DFT-r2SCAN predicts that the F6HHgLi2 (100) surface in C2/m (11.2 Å thick film) has a surface energy of 0.3 J/m^2.
SevenNet-0 (machine-learned potential) predicts that the FO3ScSr2 (100) surface in P4/nmm (10.1 Å thick film) has a surface energy of 0.7 J/m^2.
DFT-r2SCAN gives a (100) slab of iron cobalt germanide (Fe5Co4Ge) in C2/m (11.5 Å thick film) a surface energy of 3.1 J/m^2.
DFT-r2SCAN predicts that a (100) slab of Sc-Co-In compound Sc5Co2In4 in Pbam (7.5 Å thick film) has a surface energy of 1.3 J/m^2.
DFT-HSE06 gives a (100) slab of tungsten aluminum oxide (WAlO4) in Cmmm (9.5 Å thick film) (remark: doubtful: it includes the strain energy of another functional's geometry) a surface energy of 2.7 J/m^2.
BEEF-vdW predicts that the (010) surface of MgRuGa2 in P21/c (11.1 Å film) (remark: doubtful: it includes the strain energy of another functional's geometry) has a surface energy of 1.4 J/m^2.
DFT-PBEsol gives the (001) surface of MgHf2O5 in Cmcm (10.4 Å film) a surface energy of 1.8 J/m^2.
DFT-r2SCAN gives the C3Si2Ti (11-20) surface in P3m1 (4.7 Å thick film) a surface energy of 2.6 J/m^2.
DFT-HSE06 predicts that a (110) slab of Ta-Ir-Zn compound TaIrZn2 in F-43m (10.9 Å thick film) (remark: doubtful: it includes the strain energy of another functional's geometry) has a surface energy of 2.1 J/m^2.
PET-OMat-S (machine-learned potential) predicts that a (100) slab of Rh-Pt compound Rh4Pt in I4/m (9.0 Å thick film) has a surface energy of 2.3 J/m^2.
DFT-r2SCAN predicts that the (110) surface of IrPtGe4 in I41/amd (4.2 Å film) has a surface energy of 1.0 J/m^2.
DFT-PBEsol gives the (010) surface of Ag7Cu2 in P-1 (9.6 Å film) a surface energy of 1.3 J/m^2.
HSE12 gives the (110) surface of Ti3S in Cmcm (9.4 Å film) (remark: doubtful: it includes the strain energy of another functional's geometry) a surface energy of 2.3 J/m^2.
DFT-HSE06 gives a (110) slab of barium niobium oxide (Ba2Nb2O7) in C2/m (6.2 Å thick film) a surface energy of 0.4 J/m^2.
DFT-PBEsol gives a (001) slab of yttrium bismuth sulfide (Y5Bi4S) in I4/m (6.1 Å thick film) a surface energy of 0.5 J/m^2.
DFT-HSE06 gives the (110) surface of Hf2CuGa in Fm-3m (6.9 Å film) (remark: doubtful: it includes the strain energy of another functional's geometry) a surface energy of 1.8 J/m^2.
DFT-PBEsol predicts that a (010) slab of V-W-Mo compound V3W3Mo in P-1 (12.6 Å thick film) has a surface energy of 3.7 J/m^2.
DFT-r2SCAN predicts that a (110) slab of Sc-Ni-Al compound Sc2NiAl in P4/mmm (11.3 Å thick film) has a surface energy of 1.5 J/m^2.
DFT-HSE06 predicts that a (001) slab of Ni-Ga compound Ni5Ga6 in Immm (11.9 Å thick film) (remark: doubtful: it includes the strain energy of another functional's geometry) has a surface energy of 1.3 J/m^2.
DFT-PBEsol predicts that the Cl2Cs2F4Pt (100) surface in I4/mmm (3.5 Å thick film) has a surface energy of 0.2 J/m^2.
rigid-ion Morse (force field) gives a (010) slab of zinc metasilicate (ZnSiO3) in Pnc2 (3.6 Å thick film) a surface energy of 1.5 J/m^2.
rMS-RPBEl predicts that a (0001) slab of Mo-Ru compound MoRu2 in P63/mmc (13.0 Å thick film) has a surface energy of 2.2 J/m^2.
r2SCAN+D4 predicts that the AuRbS2Se (010) surface in C2/c (12.4 Å thick film) has a surface energy of 0.2 J/m^2.
DFT-HSE06 predicts that a (11-20) slab of Y-Ni-Ga compound YNi2Ga in P63/mmc (10.2 Å thick film) (remark: doubtful: it includes the strain energy of another functional's geometry) has a surface energy of 1.6 J/m^2.
PBEsol+SOC predicts that a (110) slab of Cr-Ir-Al compound CrIrAl2 in Fm-3m (4.2 Å thick film) has a surface energy of 2.1 J/m^2.
r2SCAN+SOC gives a (110) slab of Y-Ag-In compound Y3Ag2In in P4/mmm (10.2 Å thick film) (remark: doubtful: it includes the strain energy of another functional's geometry) a surface energy of 1.0 J/m^2.
HSEsol predicts that the L12 Ir3U (111) surface (11.6 Å thick film) (remark: doubtful: it includes the strain energy of another functional's geometry) has a surface energy of 2.6 J/m^2.
r2SCAN+SOC gives the (100) surface of Ba2SnBi2 in P4/mbm (16.8 Å film) (remark: doubtful: it includes the strain energy of another functional's geometry) a surface energy of 0.3 J/m^2.
BLYP predicts that a (100) slab of Ta-Rh-Zn compound TaRh2Zn in I4/mmm (6.1 Å thick film) (remark: doubtful: it includes the strain energy of another functional's geometry) has a surface energy of 1.6 J/m^2.
EAM (force field) gives a (110) slab of Co-Ni-Al compound CoNi3Al3 in Imm2 (10.5 Å thick film) a surface energy of 1.3 J/m^2.
DFT-PBEsol gives a (111) slab of zirconium indium nitride (Zr6In2N) in Fm-3m (20.6 Å thick film) a surface energy of 1.7 J/m^2.
DFT (LDA) gives the (010) surface of MgBe2Se3 in Cc (17.3 Å film) (remark: doubtful: it includes the strain energy of another functional's geometry) a surface energy of 0.6 J/m^2.